DFT results

| compound | case | functional | remark | Arrhenius activation energy of molecular desorption (250 °C) [eV] | log10 of the prefactor of molecular desorption in s⁻¹ (250 °C) | log10 of the rate constant of molecular desorption in s⁻¹ (150 °C) | log10 of the rate constant of molecular desorption in s⁻¹ (250 °C) | log10 of the rate constant of molecular desorption in s⁻¹ (350 °C) |
|---|---|---|---|---|---|---|---|---|
| amorphous HfO<sub>2</sub> surface bearing 6.7 OH groups per nm² | tetraisopropoxohafnium adsorbed on a full inhibitor layer of (dimethylamino)trimethylsilane (bound by SiMe3(NMe2) + H* → SiC3H9* + C2H7N; 2.5 per nm²), 1.19 nm² supercell | transition-state theory on r²SCAN+rVV10 | not checked against measurements; crowded by its periodic images; one patch of a glass that a learned potential made; with estimated vibrations | 0.94 | 19.9 | 8.6 | 10.8 | 12.2 |